First-principles data

When a Mn-for-W substitution in hexagonal O3W (space group P6/mmm) (site fraction 1/6) is calculated with r2SCAN+SOC (remark: doubtful: the moment doesn't fit the electron count, so bands are partly filled on this k-mesh), the total spin moment m_s of the cell is 4.049 Bohr magnetons, the highest spin moment of any atom is 2.384 Bohr magnetons and the magnitude of the largest atomic orbital magnetic moment is 0.021 Bohr magnetons.
When indium aluminum gallium phosphide (In3AlGa2P6) (space group Cm) is calculated with evGW@r2SCAN, the calculated band gap is 2.03 eV.
When an Ag-for-Al substitution in gahnite (Al2O4Zn) (site fraction 1/8) is calculated with BEEF-vdW (remark: doubtful: the moment doesn't fit the electron count, so bands are partly filled on this k-mesh), the total spin moment m_s of the cell is 1.873 Bohr magnetons and the highest spin moment of any atom is 0.608 Bohr magnetons.
We ran PET-OMat-S (machine-learned potential) on Mn3Au4 (space group I4/mmm) (remark: not the ground state) and found that its isotropic shear modulus μ (Hill approximation) is 23.92 GPa, its E_Hill is 66.46 GPa, its elastic tensor component C11 is 97.89 GPa, its elastic tensor component C12 is 96.79 GPa, its elastic tensor component C13 is 92.44 GPa and its elastic tensor component C33 is 168.8 GPa.
We ran WC on a Hg-for-Zn substitution in BaZnIn3 intermetallic (space group I4mm) (site fraction 1/5) and found that its electronic density of states near the Fermi level (within about 0.4 eV) is 0.373 states/eV per atom.
When the (110) face of ScHfZn2 intermetallic (space group Fm-3m) (4.6 Å slab) is calculated with LDA (remark: doubtful: it includes the strain energy of another functional's geometry), the E_surf is 1.89 J m⁻².
We ran HSE06 on GeLaRu2Si (space group I4mm) (remark: doubtful: it includes the strain energy of another functional's geometry) and found that its ΔE_f is -0.94 eV/atom.
Experiment gives V3B2 (P4/mbm) a formation enthalpy of -303.76 kJ/mol (298 K). We ran BEEF-vdW on vanadium boride (V3B2) (space group P4/mbm) (remark: doubtful: it includes the strain energy of another functional's geometry) and found that its ΔE_f is -0.73 eV/atom.